DFT results

Mn2CoSn [Imm2, #44]; r²SCAN; electrons per atom (filled shells, Sn 5p) 3.4; band centre from the Fermi level (filled shells, Sn 5p) -4.16 eV
La3Y3Al22 [Cm, #8]; r²SCAN; electrons per atom (filled shells, La 5d) 2.6; band centre from the Fermi level (filled shells, La 5d) -2.61 eV; electrons per atom (filled shells, La 4f) 0.2; band centre from the Fermi level (filled shells, La 4f) -1.50 eV; electrons per atom (filled shells, Y 4d) 2.2; band centre from the Fermi level (filled shells, Y 4d) -2.23 eV
Sr2Cu3InGa4 [P-4m2]; r²SCAN; electrons per atom (filled shells, Ga 4s) 1.3; band centre from the Fermi level (filled shells, Ga 4s) -6.12 eV; electrons per atom (filled shells, Ga 4p) 2.6; band centre from the Fermi level (filled shells, Ga 4p) -2.41 eV
C16H13NO5 [P-1, #2]; r²SCAN+rVV10; electrons per atom (filled shells, C 2p) 2.7; band centre from the valence band top (filled shells, C 2p) -5.28 eV; electrons per atom (filled shells, H 1s) 0.7; band centre from the valence band top (filled shells, H 1s) -5.76 eV; electrons per atom (filled shells, O 2p) 4.4; band centre from the valence band top (filled shells, O 2p) -4.24 eV
CaZnSiO4 [Cmcm, #63]; r²SCAN; electrons per atom (filled shells, Zn 3d) 9.9; band centre from the valence band top (filled shells, Zn 3d) -4.49 eV; electrons per atom (filled shells, Si 3p) 0.9; band centre from the valence band top (filled shells, Si 3p) -3.96 eV; electrons per atom (filled shells, O 2p) 5.3; band centre from the valence band top (filled shells, O 2p) -2.39 eV
C20H15BrO3S [P21, #4]; r²SCAN+rVV10; electrons per atom (filled shells, S 3p) 3.8; band centre from the valence band top (filled shells, S 3p) -3.53 eV; electrons per atom (filled shells, Br 4p) 5.0; band centre from the valence band top (filled shells, Br 4p) -2.37 eV
MgIrNbO6 [P42nm, #102]; r²SCAN; electrons per atom (filled shells, Ir 5d) 6.3; band centre from the valence band top (filled shells, Ir 5d) -4.24 eV; electrons per atom (filled shells, Nb 4d) 2.5; band centre from the valence band top (filled shells, Nb 4d) -4.84 eV; electrons per atom (filled shells, O 2p) 4.9; band centre from the valence band top (filled shells, O 2p) -3.73 eV
CsTaPS6 [P21/c, #14]; r²SCAN+rVV10; electrons per atom (filled shells, Cs 5p) 6.0; band centre from the valence band top (filled shells, Cs 5p) -7.68 eV; electrons per atom (filled shells, Ta 5d) 3.6; electrons per atom (filled shells, P 3p) 2.8; electrons per atom (filled shells, S 3p) 4.5; band centre from the valence band top (filled shells, S 3p) -2.53 eV
C4H7CuNO5 [P21/c, #14]; r²SCAN+rVV10; electrons per atom (filled shells, N 2p) 3.6; band centre from the valence band top (filled shells, N 2p) -5.57 eV; electrons per atom (filled shells, H 1s) 0.5; band centre from the valence band top (filled shells, H 1s) -6.18 eV; electrons per atom (filled shells, Cu 3d) 9.3; band centre from the valence band top (filled shells, Cu 3d) -1.97 eV
La4RuSb [P21/m, #11]; r²SCAN; electrons per atom (filled shells, La 5d) 2.1; band centre from the Fermi level (filled shells, La 5d) -1.73 eV; electrons per atom (filled shells, La 4f) 0.2; band centre from the Fermi level (filled shells, La 4f) -1.70 eV; electrons per atom (filled shells, Ru 4d) 7.3; band centre from the Fermi level (filled shells, Ru 4d) -2.24 eV
Tl(NO3)2 [P1, #1]; r²SCAN; electrons per atom (filled shells, Tl 6s) 1.4; band centre from the valence band top (filled shells, Tl 6s) -3.00 eV; electrons per atom (filled shells, Tl 6p) 0.6; band centre from the valence band top (filled shells, Tl 6p) -5.32 eV; electrons per atom (filled shells, N 2p) 1.8; band centre from the valence band top (filled shells, N 2p) -7.62 eV
Ti2Ni9Cu [P4/mmm, #123]; r²SCAN; electrons per atom (filled shells, Ti 3d) 3.0; band centre from the Fermi level (filled shells, Ti 3d) -2.77 eV; electrons per atom (filled shells, Ni 3d) 8.8; band centre from the Fermi level (filled shells, Ni 3d) -2.08 eV; electrons per atom (filled shells, Cu 3d) 9.7; band centre from the Fermi level (filled shells, Cu 3d) -2.83 eV